{"formula": "amorphous phase of In-Ga-Zn-O with 1:2:1 cation stoichiometry", "case": "Ga atom (bonded to 5 O at 1.83 to 2.01 Å), defect-free, melt-quenched sample 8", "xc": "r²SCAN", "remark": "such values missed their lab check; a learned potential made the glass", "⁷¹Ga NMR quadrupolar coupling parameter C_Q [MHz]": -8.5, "EFG tensor asymmetry": 0.10}